{"formula": "orthorhombic Ir2Ni2Rh", "sg": "Immm, No. 71", "case": "(110) surface", "xc": "r2SCAN", "surface formation energy [J/m2]": 2.2}
{"formula": "orthorhombic AgNiO4V", "sg": "Pnma, No. 62", "case": "(110) surface", "xc": "r²SCAN+U", "surface formation energy [J/m2]": 0.7}